Calculated properties

gas-phase ligand-exchange pathway from Si(CH3)4 + SiH3N(CH3)2 to Si(CH3)3(N(CH3)2) + SiH3CH3 | ωB97M-V//ωB97X-D3(BJ) (remark: not checked against measurements) | enthalpy of activation at 298 K (singlet pathway, from separated reactants) 203.9 kJ mol⁻¹
layered hexagonal (held flat) Al0.75Sc0.25N with Hf on 6.25% of the cation sites and compensating vacancies on 2.08% of the cation sites, clamped to the wurtzite phase's (0001) plane at +1% biaxial strain, one quasi-random Al32Sc12Hf3N48 cell | HSE06 on r²SCAN+rVV10 geometries (remark: this method missed its lab check) | calculated band gap (counting any defect levels) 2.74 eV